Calculated properties

MoCr₈, (101)-oriented film, about 8 Å thick ({310} on the underlying cubic axes)
functional: PBEsol
electron work function: 4.18 eV

Fe₅PtPd₄ (P4/mmm, no. 123), substitutional Li impurity at the Pd site (Li_Pd) (site 1 of 2), 12.5% Li
functional: EV93
electronic DOS in a window of about ±0.4 eV centered on the Fermi energy: 0.695 states/eV per atom
DOS spin polarization near E_F: -58.00 %
total magnetization of the cell: 32.09 μ_B
largest on-site spin moment: 2.982 μ_B